Calculated properties

Compound	Space group	System	Functional	Remark	Result	observed
Sr3CrN3	P63/m	Cu substituting for Cr, 1 in 4	DFT (r2SCAN)	-	electronic density of states near the Fermi level (within about 0.4 eV) 0.205 states/eV per atom; spin polarization P close to the Fermi level 10.09 %; total magnetic moment per cell 1.022 μ_B; maximum local spin moment 0.073 μ_B	-
SnGe4C	P3m1	substitutional indium on the tin site, 1 in 4	DFT-PBEsol	-	electronic density of states near the Fermi level (within about 0.4 eV) 0.199 states/eV per atom	-
NiAs-type CrTe	P63/mmc	-	LDA (VWN)	-	electronic density of states near the Fermi level (within about 0.4 eV) 0.618 states/eV per atom; spin polarization P close to the Fermi level 48.89 %; maximum local spin moment 3.636 μ_B	ordered moment = 2.45 μB (NiAs type, for Cr)
YMo4N5	P4/mmm	neutral nitrogen-site vacancy (4-fold site), 30-atom cell	DFT-PBE	-	electronic density of states near the Fermi level (within about 0.4 eV) 0.626 states/eV per atom	-
vaesite (NiS2)	-	substitutional tin on the nickel site, 1 in 8	DFT-PBE	-	electronic density of states near the Fermi level (within about 0.4 eV) 0.681 states/eV per atom	-
LaSb2	Cmce	neutral hydrogen interstitial, 24-atom cell	DFT (r2SCAN)	doubtful	electronic density of states near the Fermi level (within about 0.4 eV) 0.282 states/eV per atom	-
C15 HfV2	-	substitutional yttrium on the hafnium site, 1 in 8	DFT-PBE	-	electronic density of states near the Fermi level (within about 0.4 eV) 1.705 states/eV per atom	-
Ta3Al5	P4/mmm	neutral aluminum-site vacancy (next to 8 Al and 4 Ta), 32-atom cell	optB88-vdW	-	electronic density of states near the Fermi level (within about 0.4 eV) 0.397 states/eV per atom	-
HfZrSe3Te	Pm	-	r2SCAN+D3(BJ)	doubtful: the average over energy may be far from the value at the Fermi level itself, and can even change the other way	electronic density of states near the Fermi level (within about 0.4 eV) 0.077 states/eV per atom	-
Co2PtNi3Si6	Pm	-	BLYP	-	electronic density of states near the Fermi level (within about 0.4 eV) 0.277 states/eV per atom	-
ThPt2Si2	P4/nmm	neutral Th-on-Pt antisite (4-fold site), 30-atom cell	DFT (r2SCAN)	-	electronic density of states near the Fermi level (within about 0.4 eV) 0.343 states/eV per atom	-
In2GaSb3	P3m1	Hf substituting for In (site 2 of 2), 1 in 8	DFT (LDA)	-	electronic density of states near the Fermi level (within about 0.4 eV) 0.269 states/eV per atom	-
Hf3Zr4N7	P-1	substitutional oxygen on the nitrogen site (next to 6 Zr), 1 in 14	DFT-PBE	-	electronic density of states near the Fermi level (within about 0.4 eV) 0.325 states/eV per atom	-
A15 V3Ge	Pm-3n	substitutional silicon on the germanium site, 1 in 8	DFT-PBEsol	doubtful	electronic density of states near the Fermi level (within about 0.4 eV) 1.140 states/eV per atom	-
Si4GeC3	P-43m	substitutional antimony on the carbon site, 1 in 12	DFT (LDA)	-	electronic density of states near the Fermi level (within about 0.4 eV) 0.071 states/eV per atom	-
CoPd2Ni5Si8	Pm	-	LAK	-	electronic density of states near the Fermi level (within about 0.4 eV) 0.266 states/eV per atom	-